DFT results

crystal; symmetry; case; method; remark; result
zinc tantalum nitride (ZnTa₂N₄); Fd3̄m, No. 227; substitutional phosphorus on the nitrogen site, 1/32 substitution; HSE06; -; "theoretical maximum gap around the Fermi energy 1.284 eV; theoretical E_gap (HOMO-LUMO) 1.284 eV"
magnesium cadmium zinc telluride (MgCdZnTe₃); Cm, No. 8; (010) facet, slab thickness = 4.5 Å; HSE06; -; theoretical smallest valence-to-conduction band gap at the same k-point 3.190 eV
Sr-Rh-Ga compound Sr₂Rh₂Ga₃; C2/m, No. 12; substitutional palladium on the rhodium site, 1/8 substitution; HSE06; doubtful: the cells may differ in a second way, such as a distortion that only some of them made, so their differences needn't come from the stated change; electronic density of states near the Fermi level (within about 0.4 eV) 0.321 states/eV per atom
Hägg carbide chi-Fe₅C₂; -; (001) facet, slab thickness = 7.3 Å; PBEsol; -; "electronic density of states near the Fermi level (within about 0.2 eV) 0.909 states/eV per atom; near-EF spin polarization -27.83 %; largest atomic spin magnetic moment 2.487 μB"
Sr-Rh-Sn compound SrRh₂Sn₂; P4/nmm, No. 129; neutral strontium-site vacancy, 30-atom simulation cell; r²SCAN+D3(BJ); -; electronic density of states near the Fermi level (within about 0.4 eV) 0.504 states/eV per atom
Ti₃Mo₃Ge₂Si; P6̄2m, No. 189; (101̄0) facet, slab thickness = 12.0 Å; PBEsol; -; theoretical electronic band gap 0.0 eV
Ni-Cu compound Ni₅Cu; P4/mmm, No. 123; (101) facet, slab thickness = 9.6 Å; r²SCAN; -; net spin moment 0.6 μ_B/atom
scandium tin telluride (ScSnTe); P4/nmm, No. 129; (100) facet, slab thickness = 10.1 Å; HSE06; -; WF 4.5 eV
Y-Ru-Sn compound YRu₄Sn₆; I4̄2m, No. 121; -; MS-B86bl; -; electronic density of states near the Fermi level (within about 0.4 eV) 0.593 states/eV per atom
Ti₂CAs; R3̄m, No. 166; (112̄0) facet, slab thickness = 6.3 Å; r²SCAN; -; electronic density of states near the Fermi level (within about 0.2 eV) 0.487 states/eV per atom
GeSi₆C₆Sn; Cm, No. 8; neutral carbon-site vacancy (site 4 of 6), 28-atom simulation cell, with respect to the elemental phases; r²SCAN+SOC; doubtful: it includes the strain energy of another functional's geometry; formation energy 4.2 eV
lithium ruthenium fluoride (LiRuF₆); P312, No. 149; neutral fluorine-site vacancy, 24-atom simulation cell; PBEsol; -; "net spin magnetization integrated over the cell 8 μB; largest atomic spin magnetic moment 1.999 μB"
IrNiCuAl₂Ga; I4mm, No. 107; -; r²SCAN; -; "electronic density of states near the Fermi level (within about 0.4 eV) 0.268 states/eV per atom; mixing enthalpy with respect to P4mm IrNiCuAl₃ and P4mm IrNiCuGa₃ 22.66 meV per atom"
MgZn3O4; C2/m; (001) surface, 11.1 Å film; rigid-ion Morse (force field); -; γ_surf 0.9 J/m^2
V₁₀Si₆C; P3̄1m, No. 162; neutral vanadium-site vacancy (site 1 of 3), 34-atom simulation cell, with respect to the elemental phases; LDA; doubtful: it includes the strain energy of another functional's geometry; formation energy 2.4 eV
yttrium scandium indium nitride (Y₃Sc₂InN₆); C2/m, No. 12; (100) facet, slab thickness = 15.0 Å; TM; -; valence band maximum below the vacuum level 3.2 eV
PtSTe; Pm, No. 6; substitutional selenium on the sulfur site (site 3 of 4), 1/16 substitution; r²SCAN+D3(BJ)+SOC; doubtful: it includes the strain energy of another functional's geometry; substitution energy 0.0 eV
BeCd3Zn2Te6; P1; neutral Cd-on-Te antisite (site 4 of 6), 24-atom cell, from the pure elements; HSE06; doubtful: it includes the strain energy of another functional's geometry; formation energy 3.6 eV
CaY2Au3; P4/mmm; -; r²SCAN+SOC; -; electronic density of states near the Fermi level (within about 0.2 eV) 0.559 states/eV per atom
CoNi3Ge2Si2; Amm2; neutral Si vacancy (10-fold site), 32-atom cell, from the pure elements; LDA; doubtful: it includes the strain energy of another functional's geometry; formation energy 2.6 eV
antiperovskite Sr₃GeO; Pnma, No. 62; substitutional selenium on the germanium site, 1/8 substitution; r²SCAN; doubtful: the moment doesn't fit the electron count, so bands are partly filled on this k-mesh; "net spin magnetization integrated over the cell 1.25 μB; largest atomic spin magnetic moment 0.053 μB"
In₆P₂As₃Sb; P3m1, No. 156; -; HSE06; -; electronic density of states near the Fermi level (within about 0.4 eV) 0.377 states/eV per atom
LaTi2Ga4; I4/mmm; -; PET-MAD-S 1.6 (machine-learned potential); -; "elastic tensor component C44 35.35 GPa; Poisson's ratio νH in the Hill approximation 0.269"
Ge₅As; C2/m, No. 12; -; PBEsol+D3(BJ); doubtful: it includes the strain energy of another functional's geometry; ΔE_mix vs. R3̄m Ge and R3̄m As -16.08 meV per atom